Computed values

crystal & space group & theory & result \\
\hline
tetragonal SiTe$_3$ & P4/mmm & r2SCAN & elastic stiffness c44 5.88 GPa; VRH Poisson's ratio 0.346 \\
tetragonal ordered In$_{0.8}$Ga$_{0.2}$Sb & I$\bar{4}$ & PBEsol & elastic stiffness c44 28.92 GPa; VRH Poisson's ratio 0.285; empirical-model Hv 3.353 GPa; speed of sound (longitudinal, polycrystalline) 3.611 km/s; polycrystalline shear wave velocity 1.979 km/s; elastic Debye temperature θ$_D$ 204.2 K \\